DFT-PBEsol gives the (10-10) surface of Ti3Ir2NiGa3 (space group P-62m) (12.3 Å film) a γ_surf of 2.6 J/m2.
DFT-PBEsol gives hexagonal LaPdHg(10-10) surface (space group P-62m) (slab thickness = 13.4 Å) a γ_surf of 1.2 J/m2.
r²SCAN+rVV10 gives tetragonal KLiCrO₄(100) surface (space group I-4) (slab thickness = 13.8 Å) a γ_surf of 0.3 J/m2.
PET-OMat-S (machine-learned potential) gives rhombohedral MgYPt₄Al₂(11-20) surface (space group R-3m) (slab thickness = 4.3 Å) a γ_surf of 1.2 J/m2.
DFT-PBEsol predicts that the (101) surface of Sc2As (space group P4/nmm) (13.9 Å film) has a γ_surf of 1.7 J/m2.
PET-MAD-S 1.6 (machine-learned potential) predicts that the (001) surface of Zn2WO4 (space group C2/c) (6.5 Å film) (remark: doubtful: the cells may differ in a second way, such as a distortion that only some of them made, so their differences needn't come from the stated change) has a γ_surf of 0.8 J/m2.
PET-OMAD-S+D3(BJ) (machine-learned potential) predicts that monoclinic BaAgBiS₃(010) surface (space group P2₁/m) (slab thickness = 8.2 Å) has a γ_surf of 0.9 J/m2.
PET-MAD-S 1.6+D3(BJ) (machine-learned potential) predicts that monoclinic GaTaO₄(001) surface (space group C2/m) (slab thickness = 12.8 Å) has a γ_surf of 0.7 J/m2.
DFT (LDA) gives tetragonal Hf₄RuRh₃(100) surface (space group I4/mmm) (slab thickness = 6.8 Å) (remark: doubtful: it includes the strain energy of another functional's geometry) a γ_surf of 2.2 J/m2.
DFT-HSE06 gives the (100) surface of Mg2YAu2 (space group I4/mmm) (8.1 Å film) (remark: doubtful: it includes the strain energy of another functional's geometry) a γ_surf of 1.0 J/m2.
r²SCAN+D3(BJ)-ATM gives tetragonal CaZn₂Si₂(100) surface (space group I4/mmm) (slab thickness = 4.2 Å) a γ_surf of 1.1 J/m2.
LDA+U predicts that rhombohedral BaNiF₆(11-20) surface (space group R-3m) (slab thickness = 11.0 Å) (remark: doubtful: it includes the strain energy of another functional's geometry) has a γ_surf of 0.4 J/m2.
HISS gives the (100) surface of TiIr5 (space group Cmmm) (7.6 Å film) (remark: doubtful: it includes the strain energy of another functional's geometry) a γ_surf of 3.7 J/m2.
SevenNet-0 (machine-learned potential) gives the (11-20) surface of GeHfO3 (space group R3m) (8.6 Å film) a γ_surf of 0.6 J/m2.
SCAN+rVV10 predicts that tetragonal ZrCrB(001) surface (space group P4/nmm) (slab thickness = 20.1 Å) has a γ_surf of 2.0 J/m2.
HISS predicts that monoclinic Ta₆Nb₅(100) surface (space group C2/m) (slab thickness = 5.9 Å) (remark: doubtful: it includes the strain energy of another functional's geometry) has a γ_surf of 2.9 J/m2.